Computed values

When a random solid solution of PbxSc1−xSe (x = 0.233) in Imm2 is calculated with r2SCAN+rVV10 (remark: The cell didn't keep the structure that is given, since its atoms moved up to 3.8 Å from their sites and it was strained by 18%, so its values are those of a distorted form), the mean bond length dav(Pb–Se) is 4.76 Å and the mean bond length dav(Sc–Se) is 4.23 Å.

We ran HSE06 on Al on Mg's site in Mg3N2 in Ia-3 and found that its (0/1+) donor level above the valence band is 2.72 eV and its (0/1+) donor level below the conduction band is 0.03 eV.

We ran r2SCAN with HSE06 band edges on silicon on the antimony site in monoclinic Cd2K3SbO6 in C2/m (in the growth that favours it most) (remark: further charges may be stable) and found that its formation energy at the VBM for charge state 0 is 3.61 eV and its formation energy at the VBM for charge state -1 is 5.28 eV.

When the (0001) surface of Fe3SnGe in R-3m (ending in half a plane of Sn over Fe3Ge) is calculated with r2SCAN, the work function is 4.70 eV.